Simulation summary

| crystal | system | functional | frequency at which the normalised accumulated lattice thermal conductivity reaches 50% [cm-1] | frequency at which the normalised accumulated lattice thermal conductivity reaches 90% [cm-1] |
|---|---|---|---|---|
| α-CuGaO2 | temp. 600 K | DFT (r2SCAN) | 75 | 256 |